First-principles data

H/Si(100)-(2×1) (1 ML, one H per dimer atom), surface Si atom (bonded to H and 2 Si; 0.1 Å above the adsorbate-free surface's top heavy atom) beside intact adsorbed NH2, coverage 0.85 per nm² by r2SCAN+rVV10 (remark: at best metastable, as a reacted form is lower; a bond of the surface opens) -> length of the Si–H bond 1.50 Å, length of the Si–Si bond 2.32 Å